First-principles data

Au$_{2}$AgGe in No. 225 / r2SCAN / D(E$_{F}$): 0.17 per eV per atom